First-principles data

Li2TaNbS6 (R3), +2% biaxial strain in the (0001) plane by HSE06@PBE -> calculated energy gap 1.85 eV